Calculated properties

DFT-PBEsol gives Hf<sub>2</sub>Te<sub>2</sub>H<sub>3</sub>F (space group Fmmm) a ρ of 6.161 g/cm3, an avg. NN distance r<sub>NN</sub> of 2.160 Å, an a of 7.836 Å, a b lattice parameter of 8.057 Å, a lattice parameter c of 10.83 Å and a mean H–neighbor distance (2 nearest neighbors) of 1.968 Å.

BLYP predicts that a (11-20)-oriented surface of HgCd<sub>2</sub>S<sub>2</sub>Se (space group P3m1) (4.3 Å film) has an EA of 3.47 eV.

HSE06@PBE predicts that LuNbO<sub>4</sub> (lutetium niobate) (space group Cmmm) has a calculated E<sub>gap</sub> of 4.29 eV.

vdW-DF predicts that a (001)-oriented surface of B20 GaPt (9.9 Å film) (remark: doubtful: it includes the strain energy of another functional's geometry) has a specific surface energy of 0.88 J/m^2.